First-principles data

Ag5FeO4 (Aea2)
functional: r²SCAN
largest spin moment on one atom: 3.930 μB